First-principles data

LDA run on SrCuOS in Pm, #6, under uniaxial strain of -3% in the [100] direction finished: lattice constant a = 6.185 Å, lattice constant b = 3.394 Å, lattice constant c = 6.502 Å, density = 4.988 g/cm³, mean distance to the nearest neighbour = 2.105 Å, shortest distance from S to its first shell of neighbours = 2.140 Å
PBE run on NiCl2, ultrathin sheet, biaxial strain ε∥ = +1.2% (remark: without LO-TO splitting) finished: highest zone-center phonon frequency = 260 cm-1